DFT results

DFT-PBEsol predicts that ordered CaSi0.25Ge0.75 (Cm, monoclinic) has a lowest Γ-point phonon frequency excluding acoustic modes (imaginary reported as negative) of 94.23 cm⁻¹.
EAM (force field) predicts that Pd3Pt12Co (P4/mmm, tetragonal) has a lowest Γ-point phonon frequency excluding acoustic modes (imaginary reported as negative) of 42.67 cm⁻¹.